Simulation summary

## amorphous indium gallium zinc oxide with an atomic ratio of In:Ga:Zn = 5:1:3, O atom (bonded to 4 In at 2.11 to 2.27 Å), melt-quench model no. 2, without defects
r2SCAN with semicore states results
remark: such values missed their lab check; a learned potential made the glass
¹⁷O QCC (C_Q): 0.85 MHz